Computed values

With N12, we obtain for the (100) facet of intermetallic Ca3Zn (Pnma, orthorhombic) (slab thickness = 11.8 Å) a work function of 2.53 eV. Calculations on the (100) facet of intermetallic SrAuGa2Sn (Imm2, orthorhombic) (slab thickness = 6.5 Å) with LDA yield a work function of 3.82 eV. Calculations on substitutional lithium on the germanium site (3-fold site) in a sheet of ordered GeSe0.5Te0.5 (x_Li = 5.56%) with SG4 (remark: doubtful) yield a work function of 4.19 eV. With optB88-vdW, we obtain for a (11-20) surface slab of titanium molybdenum carbide TiMoC (≈8 Å thick, Ti → Zr substitution at the outermost Ti sites) a work function of 3.18 eV. With BEEF-vdW, we obtain for the (100) facet of intermetallic PtAg2 (P2/m, monoclinic) (slab thickness = 20.8 Å) a work function of 4.96 eV. With r²SCAN+SOC, we obtain for the (100) facet of barium iridium rhodium phosphide BaIrRhP2 (I-4m2, tetragonal) (slab thickness = 5.9 Å) (remark: doubtful: the cells may differ in a second way, such as a distortion that only some of them made, so their differences needn't come from the stated change) a work function of 4.06 eV. With WC, we obtain for the (100) surface of Rh2Pt (I4/mmm) (5.4 Å film) a work function of 4.85 eV. In experiments on Mo (Im-3m), the work function is 4.4 eV (single crystal, (001) face). With r2SCAN, we obtain for the (001) facet of A15 molybdenum (slab thickness = 3.1 Å) a work function of 4.23 eV. Calculations on the (001) facet of intermetallic HfTa5W6 (Immm, orthorhombic) (slab thickness = 20.5 Å) with HISS yield a work function of 5.14 eV. Calculations on a (110) film of HfTiNbSn (about 12 Å thick) with rMS-RPBEl yield a work function of 4.27 eV. With HSEsol, we obtain for the (001) facet of intermetallic FeZn2 (I4_1/amd, tetragonal) (slab thickness = 16.3 Å) (remark: doubtful) a work function of 4.35 eV. Calculations on the (10-10) facet of intermetallic ScCuIn (P-62m, hexagonal) (slab thickness = 6.3 Å) with HISS yield a work function of 3.90 eV.